First-principles data

DD-r²SCAN predicts that Al on Si's site next to In on Si's site in diamond cubic Si [Fd-3m] (in its lowest form at each charge) has a transition level above valence band (0/-1) of 0.55 eV, a pressure coefficient of the transition level's height above the valence band (0/-1) of -4 meV/GPa and a pressure coefficient of the transition level's depth below the conduction band (0/-1) of -13 meV/GPa.
PBEsol predicts that the anatase polymorph of TiO2 with 1 N and 1 F incorporated substitutionally at O sites for every 8 formula units (lowest arrangement found, stress-free, space group Cmm2, the ideal anatase cell's axes a ≤ b, single domain at 0 K and fixed strain) (remark: the same calculation in r2SCAN+rVV10 missed its lab check) has a permittivity between fields of ±1 MV/cm (along b) of 68.0, a polarization induced by 1 MV/cm (along b) of 5.93 μC/cm² and an energy density stored at 1 MV/cm (along b) of 2.91 J/cm³.
ωB97M-V//ωB97X-D3(BJ) gives the gas-phase DEA pathway of Ru(CO)(N2) with Ru(CO)⁻ as the ionic fragment and N2 as the neutral fragment (remark: not checked against measurements; unsure, as CCSD(T) disagrees) a thermochemical threshold energy at 0 K of -0.15 eV.
LDA gives a stack of MoS2, MoS2 and WS2 (bottom to top) in AbA BcB AbA stacking (sites labeled bottom to top, uppercase for anions and lowercase for cations, strained to the same lattice parameter) (remark: not checked against measurements) a spacing between the facing atomic planes of layers 1 and 2 (from the bottom) of 2.890 Å and a spacing between the facing atomic planes of layers 2 and 3 (from the bottom) of 2.913 Å.
transition-state theory on optB88-vdW//r²SCAN+rVV10 gives the reaction O-H* + Ru(PhEt)(Et-chd) → O-Ru(PhEt)(Et-chd·H)* (Ru(PhEt)(Et-chd) = (1-ethyl-1,4-cyclohexadiene)(ethylbenzene)ruthenium) at a full inhibitor layer of acetic acid (bound by AcOH + OH* → C2H3O2* + H2O; 3.4 per nm²), less one molecule per cell, on amorphous SiO2 surface bearing 4.1 OH groups per nm² (A = 1.45 nm², P = 10 Pa) (remark: not checked against measurements; a spectator ligand has slipped on or left its metal; an unconfirmed saddle; crowded by its periodic images; one patch of a glass that a learned potential made; the product can fall back, so it assumes a further step that takes 1 s; the slab has a lower form; with estimated vibrations) a log10 of the net rate per site in s⁻¹, ignoring competing reactions (150 °C) of -13.3, a log10 of the net rate per site in s⁻¹, ignoring competing reactions (250 °C) of -13.9 and a log10 of the net rate per site in s⁻¹, ignoring competing reactions (350 °C) of -14.3.
r2SCAN gives an O atom (bonded to 3 In; 3.25 Å from the defect) at an O vacancy holding one H (charge -1; as H on metal; the missing O was bonded to 3 In; nearest metals In at 1.9 Å, In at 2.0 Å, In at 2.4 Å, In at 2.7 Å and Zn at 4.0 Å) in amorphous In-Zn mixed oxide with a molar In-to-Zn ratio of 5:1 (remark: such values missed their lab check; a learned potential made the glass; the structure isn't a minimum in HSE06; it may ionize in a larger cell; metals trap two of the electrons, and in HSE06 such forms are almost never as stable as charge +1) a quadrupole coupling C_Q of ¹⁷O of 5.04 MHz and a field-gradient asymmetry η of 0.55.
r²SCAN+rVV10 predicts that B-doped wurtzite GaN with B on 8.33% of cation sites (no applied stress, one quasirandom Ga44B4N48 supercell, lowest-energy route found for polarity inversion of 48 f.u., path unconstrained) has a volume per cation site (at the transition state) of 22.14 Å³, a c/a ratio (at the transition state) of 1.656 and a calculated band gap (at the transition state) of 2.40 eV.
r²SCAN on HSE06 geometries predicts that a N-for-O substitution in zirconium orthosilicate [I41/amd] (charge 0, spin 1/2, about Cs symmetry, nucleus: Zr with 7 O at 2.12 to 2.30 Å and 1 N at 2.19 Å, 2.19 Å from the atom with the most spin) (remark: the isotropic part lacks core polarization; in a test radical the isotropic part was over 25% off the all-electron value) has an axial ⁹¹Zr hyperfine coupling b (A∥ = a + 2b) of -0.99 MHz.
HSE06 ΔSCF on r²SCAN+rVV10 geometries predicts that a C atom (bonded to H and 2 C; one of 3 alike) of intact adsorbed pyridine on fluorinated (-111) face of monoclinic-phase HfO2 carrying 18.3 fluorine atoms per square nanometer (at a coverage of 0.76/nm²) (remark: its lab check passed, but had no case like this; the surface is metastable, as it has a lower form; a bond of the surface opens) has a core-level C 1s binding energy (from the vacuum level of the adsorbate-free surface, calibrated to one measured line) of 291.45 eV.
rev-vdW-DF2 on r²SCAN+rVV10 geometries gives the reaction Hf-O + HF → Hf-F + H-O of one molecule with one Hf-O bond in a-HfAl2O5 (attack on Hf bonded to 8 O, cleaving one typical 2.12 Å bond to O that links 3 Hf, at 90° and 95° to that bond) (remark: the same calculation in r2SCAN+rVV10 missed its lab check on reaction energies; a learned potential made the glass; other bonds change too; the search is unsure in glasses with a metal; the molecule falls apart with no barrier) a reaction energy (from the free gas and the empty glass, negative if favourable) of -0.10 eV.
r²SCAN + Landauer transport predicts that the fcc Al Σ3 [1-10] ATGB with (331)/(5 5 11) planes (remark: this method missed its lab check) has a specific resistance of 0.225 fΩ m², a mean electron reflection probability (incident from the (331) grain) of 22.8 %, a mean electron reflection probability (incident from the (5 5 11) grain) of 25.2 % and a Landauer conductance per area of 1.064 ×10¹⁵ S/m².
HSE06 on r²SCAN geometries gives a Ga atom (bonded to 4 O; 2.78 Å from the defect) at an O vacancy holding one H (charge -1; as H on metal; the missing O was bonded to 3 In; nearest metals In at 1.9 Å, In at 1.9 Å, In at 2.0 Å, Zn at 2.9 Å and Ga at 3.5 Å) in amorphous InGaZnO4 (cooled at 3 K/ps) (remark: such values missed their lab check; a learned potential made the glass; metals trap two of the electrons, and in HSE06 such forms are almost never as stable as charge +1; includes a lasting rearrangement of the glass) a quadrupole coupling C_Q of ⁷¹Ga of 16.8 MHz.